{"compound": "reaction Ir(acac)3* → Ir(CH3C(O)CC(CH3)O)(acac)2* + H* on Ir(111) precovered with 23.6 B per nm²", "system": "1.61 nm² cell, acac: acetylacetonate", "method": "rev-vdW-DF2", "remark": "this method puts whole depositions too far uphill; the surface itself rearranges; the layer rearranges into a higher form than its reference, and a lower one may exist; the search may have missed a lower arrangement of the layer", "reaction energy at infinite separation of the adsorbed species [eV]": -3.20}
{"compound": "the gas-phase dissociative ionization e⁻ + ZrEtCl2 → ZrCl2⁺ + C2H5 + 2 e⁻", "method": "PBE0-D3(BJ)//ωB97X-D3(BJ)", "remark": "not checked against measurements", "thermochemical onset at 0 K [eV]": 10.16}
{"compound": "amorphous In-Ga-Zn oxide (In:Ga:Zn = 2:1:1)", "system": "O atom (bonded to 3 In; 3.04 Å from the defect) at interstitial H (charge -1; as H on metal; nearest metals In at 1.9 Å, In at 1.9 Å, In at 2.9 Å, Zn at 3.3 Å and Ga at 3.4 Å)", "method": "LAK on r²SCAN geometries", "remark": "such values missed their lab check; a learned potential made the glass; usually not the lowest form at this charge", "C_Q (e²qQ/h) of ¹⁷O [MHz]": 3.83}
{"compound": "gaseous MoH(CO)4", "system": "name: tetracarbonylhydridomolybdenum", "method": "ωB97M-V//ωB97X-D3(BJ)", "remark": "spin-contaminated", "ΔE for cation relaxation from the neutral equilibrium structure [eV]": -0.72}
{"compound": "OSG network (SiCOH) of composition Si30C10O55H30 with a third as many CH3 groups as silicon atoms", "system": "reaction Si-CH3 + NH3 → Si-NH2 + CH4 of one molecule with one Si-CH3 bond, 1.83 Å bond selected for a low-energy activated complex, first shell of 3 O and 1 C for the attacked Si, 3 H and 1 Si for the leaving C, Si–C–neighbor angles 110°, 111°, 112°", "method": "r²SCAN+rVV10", "remark": "this method missed its lab check on reaction energies; the glass is a bond-switching model", "free energy change of the reaction at 25 °C with the by-product evolved as gas and every gaseous species at 1 bar [eV]": -0.79, "free energy change of the reaction at 400 °C with the by-product evolved as gas and every gaseous species at 1 bar [eV]": -0.75, "free energy change of the reaction at 900 °C with the by-product evolved as gas and every gaseous species at 1 bar [eV]": -0.71}
{"compound": "gas-phase protolysis Ir(EtCp)(chd) + HCOOH → Ir(HCOO)(chd) + EtCpH", "system": "EtCpH: 1-ethylcyclopentadiene, chd: 1,3-cyclohexadiene", "method": "r²SCAN-D4//ωB97X-D3(BJ)", "remark": "the same calculation in ωB97M-V missed its lab check on transition metals' reaction enthalpies", "ΔH of reaction at 298 K [kJ mol⁻¹]": 106.3}
{"compound": "amorphous In-Ga-Zn oxide (In:Ga:Zn = 3:1:1)", "system": "O atom (bonded to 1 In, 1 Ga and 2 Zn; 2.92 Å from the defect) at an O vacancy holding two H (charge +2; as one H on metal and a hydroxyl; the missing O was bonded to 3 In; nearest metals In at 1.8 Å, In at 2.5 Å, In at 2.7 Å, Zn at 3.3 Å and In at 3.5 Å)", "method": "HSE06 on r²SCAN geometries", "remark": "such values missed their lab check; a learned potential made the glass", "C_Q (e²qQ/h) of ¹⁷O [MHz]": -3.34}
{"compound": "CH2CCH adsorbed on Al-terminated θ-CuAl2(001)", "method": "rev-vdW-DF2", "shortest C-Al distance (adsorbate C, surface Al) [angstrom]": 2.00, "max. C-H bond length (adsorbate) [angstrom]": 1.11, "maximum C–C bond distance in the adsorbate [angstrom]": 1.45}
{"compound": "H-terminated Si(001)-(2×1)", "system": "reaction AsH3(g) + H* → AsH2* + H2(g) (exchange with a surface group; the two bonds swap partners) at a surface Ge atom next to Si, 2.36 nm² supercell", "method": "ωB97M-V//r²SCAN+rVV10", "remark": "not checked against measurements", "activation barrier relative to the adsorbed state [eV]": 2.36, "saddle-point energy relative to the separated reactants [eV]": 2.12, "barrier for the back reaction of the adsorbed products [eV]": 2.60, "overall reaction barrier, maximum energy rise from any state to a subsequent state, including product desorption [eV]": 2.36}
{"compound": "monoclinic HfO2 (P21/c) alloyed with Lu and Ta at 12.5% and 12.5% of the metal sites, respectively", "system": "stress-free, Hf24Lu4Ta4O64 SQS supercell, one configuration", "method": "HSE", "remark": "not checked against measurements", "calculated energy band gap (counting any defect levels) [eV]": 5.02}
{"compound": "O_3≡Si• defect near the interface of SiO2 on the polar faces of 4H-SiC", "system": "4.6 Å into the amorphous SiO2 from interface 1, the Si face, (0001), of 4H-SiC against SiO2, total charge 0, reaction: Si-H + NH3 → Si-NH2 + H2", "method": "HISS", "remark": "one path at one site in one model; an end point may not be fully relaxed; more than one step, with one saddle converged; not checked against measurements", "energy of the transition state with respect to a lone neutral passivated site and a free NH3 molecule [eV]": 2.23}
{"compound": "gaseous CMe4", "system": "name: neopentane", "method": "ωB97M-V//ωB97X-D3(BJ)", "C 2p character of the orbital vacated on vertical ionization [%]": 75, "H 1s character of the orbital vacated on vertical ionization [%]": 22, "r_rms of the orbital vacated on vertical ionisation [angstrom]": 1.8}